Q: What does HSE06 give for HfLiON in P4/mmm?
A: The calculated band-gap energy is 0.7 eV.

Q: What does r2SCAN give for Ba3Bi2O6 in I4/mmm?
A: The bulk modulus is 78 GPa.

Task: estimate the r²SCAN+U+rVV10 result for V2Cu5O10 in P-1.
Answer: E_f -1.4 eV atom⁻¹

Q: What does r2SCAN give for AuPd2Th2 in P4/mbm?
A: The total magnetic moment per atom is 0.0 μB per atom.

Q: What does r²SCAN+U, with Gd³⁺ and U = 5 eV give for gadolinium titanate in Fd-3m (U: 5, valence: 3)?
A: The position of the highest occupied 4f level (r2SCAN+U) is -5.2 eV and the position of the lowest unoccupied 4f level (r2SCAN+U) is 6.6 eV.

Q: What does r2SCAN give for a Cu2Ni3Tb(20-21) slab in P6/mmm (non-spin-polarized)?
A: The work function Φ is 4.0 eV.

Task: estimate the r2SCAN result for Dy2Ir2Sn in C2/c.
Answer: bulk modulus 123 GPa

Task: estimate the r²SCAN+rVV10 result for a neutral Cu vacancy in Cu3SbTe4 in I-42m (Cu-rich).
Answer: ΔEf 0.3 eV

Task: estimate the r2SCAN result for S in an interstitial position in Ti2HfN2 in Immm.
Answer: binding energy Eb of one inserted S atom 1.42 eV, relaxation volume of one S interstitial 9.4 Å^3 and net spin moment change of the simulation cell after inserting one sulfur atom 0.00 μ_B

Task: estimate the r2SCAN result for an ordered In1.5Al0.5O3(21-34) slab in R-3.
Answer: electron affinity (semilocal DFT) 3.96 eV and IE (semilocal DFT) 6.37 eV

Task: estimate the HSE06, as a correction to r²SCAN+rVV10 result for a Bi3O2S3(001) slab in I4/mmm.
Answer: HSE06 ionization potential 4.99 eV and EA (HSE06) 4.15 eV

Q: What does r2SCAN give for the (010) surface of Ga5As3Te3 in Cm?
A: The ionization energy is 5.3 eV.

Task: estimate the the study of a defect (r²SCAN, against HSE06's band edges, with one trapped carrier's self-interaction removed) result for a substitutional Li impurity at the Ca site in CaO3 in Aea2.
Answer: defect formation enthalpy at mid-gap EF under the growth conditions most favourable to the defect -0.53 eV and defect formation energy at mid-gap on the lowest-energy site under the most favorable growth conditions -0.53 eV

Q: What does r2SCAN give for a Ti3Y2O8Cl2(110) slab in Pbcn?
A: The ionization energy is 7.1 eV.

Q: What does r²SCAN+rVV10 give for a Ga15PtGe4Sb8Te4(001) slab in Cm?
A: The surface energy σ is 0.7 J/m2.

Task: estimate the the RPA on the rivals' mixture (on r²SCAN's orbitals) result for Hf5MgN6 in C2/m.
Answer: energy relative to the competing phase assemblage in the random-phase approximation 17 meV atom⁻¹